Simulation summary

r²SCAN predicts that the bismuth gallium oxide BiGaO4 (Cmmm, no. 65) has an incompressibility of 181 GPa.
HSE06+D3 gives wurtzite ClLi a formation energy per atom of -2.07 eV per atom. When ClLi (NaCl structure, Fm-3m) is measured, the formation enthalpy is -96 kcal/mol (298 K).
the study of adsorption in the RPA (on RPBE's orbitals and structures) predicts that the (0 1 1) face of MnP-type RhSb has a RPA energy of atop CO relative to its most stable non-atop site of -0.35 eV.
r²SCAN gives Ti2ReZn (Fm-3m) a modulus of elasticity in shear of 70 GPa and a tensile modulus of 187 GPa.
r2SCAN+rVV10 predicts that the (0 0 1) face of InS3Sb (Pnma, no. 62) has an ionization potential (IP) of 6.18 eV.
OFR2 gives the Fe-Co compound FeCo2 (P4/mmm, no. 123) a magnetization M of 2.10 μ_B/atom.
r²SCAN predicts that the lanthanum manganese nitride LaMnN2 (Pmmn, no. 59) has a largest local moment of 2.94 μB, a magnetization of 0.00 T and an energy by which FM order is favored over the best competing order of -193 meV per magnetic atom.
r²SCAN gives the Fe-Ni-Ga compound Fe2Ni5Ga (Fmmm, no. 69) a magnetization M of 1.04 μ_B/atom.
r2SCAN+rVV10 gives the (1 1 1) face of Th-Al compound Th2Al (I4/mcm, no. 140) an E_surf of 1.52 J m⁻².
HSE predicts that the strontium aluminum oxide Sr3Al2O6 (P21/c, no. 14) has a theoretical band gap of 5.56 eV. In experiments on Sr3Al2O6 (Pa-3), the band gap is 6.3 eV.
r²SCAN gives the (1 1 1) face of gadolinium nickel carbide GdNiC2 (Amm2, no. 38) an E_surf of 1.42 J m⁻².
r²SCAN predicts that orthorhombic EuMnO3 (remark: the magnetic order is undecided) has a largest local moment of 6.27 μB, a magnetization of 0.59 T, a Fermi-level spin polarization magnitude of 77 % and an energy by which FM order is favored over the best competing order of -4 meV per magnetic atom.